Simulation summary

* NiCu7 (R-3m): r²SCAN, from the optical spectrum plasma energy of the free electrons 7.75 eV
* NaC₆O₃N₃H₁₅Br (No. 159): the Bethe-Salpeter equation (on r²SCAN's bands, from G0W0's gap) calculated photon energy of the first bright exciton (counted from G0W0's gap) 6.58 eV
* CSiTa₂ (No. 194): r2SCAN magnetic moment 0.00 μB/atom
* AgGaSeTe (No. 24): r²SCAN+rVV10 lattice thermal conductivity along a at 300 K by the Boltzmann equation in r2SCAN 0.58 W/(m K), lattice thermal conductivity along b at 300 K by the Boltzmann equation in r2SCAN 0.64 W/(m K), lattice thermal conductivity along c at 300 K by the Boltzmann equation in r2SCAN 0.58 W/(m K), free path beyond which half of the heat is carried at 300 K by the Boltzmann equation in r2SCAN 4.1 nm, mean lattice thermal conductivity with one isotope of each element at 300 K by the Boltzmann equation in r2SCAN 0.60 W/(m K), share of the heat-carrying phonons' scattering that is by four-phonon collisions at 300 K by the Boltzmann equation in r2SCAN 30.7 %
* InNSc₂ (No. 194): first-order quasi-harmonic phonons in HSE06 (with r²SCAN's k-mesh correction) volume at 300 K with vibrations by HSE06 17.27 Å³ per atom, share of the positive part of the expansion at 300 K that modes with a negative Grüneisen parameter cancel, by HSE06 0.00 %
* ScGaO3 (P63cm): r²SCAN+rVV10 (remark: without LO-TO splitting) highest zone-center phonon 724 cm-1
* γ-O₈P₂Zn₃ (No. 14), temperature: 300: Boltzmann equation in r²SCAN mean lattice thermal conductivity at 300 K by the Boltzmann equation in r2SCAN 1.38 W/(m K), lattice thermal conductivity in r2SCAN at 300 K in the worst direction 0.99 W/(m K), ratio of the best direction's lattice thermal conductivity to the worst's at 300 K by the Boltzmann equation in r2SCAN 1.75, mean width of the phonons, as a share of their frequency, at 300 K by the Boltzmann equation in r2SCAN 5.12 %, share of the lattice thermal conductivity that is tunnelling between modes at 300 K by the Boltzmann equation in r2SCAN 31.58 %
* Mn3PdS6 (R-3): r2SCAN formation energy -0.73 eV/atom